* trigonal HfSb2Se5 [#164]: r2SCAN+D4 ρ 6.27 g/cc, E_hull (compound itself excluded from the hull) 36 meV/atom
* orthorhombic hafnium nitride iodide [#63]: r2SCAN+D4 frequency of the lowest-lying optic mode at the zone centre 34 cm⁻¹, highest zone-centre vibrational frequency including the LO shift 670 cm⁻¹